{"compound": "Al5MnNi2", "space_group": "I4/mmm, tetragonal", "method": "PBEsol+DMFT", "calculated E_gap [eV]": 0.00}
{"compound": "Mo3NbS7Se", "space_group": "Cm, monoclinic", "method": "HSE06+D3(BJ)", "calculated E_gap [eV]": 0.00}
{"compound": "silicon diselenide", "space_group": "P6322, hexagonal", "method": "r²SCAN+rVV10", "calculated E_gap [eV]": 0.59, "expt.": "SiSe2 (phase not stated): band gap 2.4 eV"}
{"compound": "AgBr3Fr4", "space_group": "Cmmm, orthorhombic", "method": "TASK", "calculated E_gap [eV]": 3.78}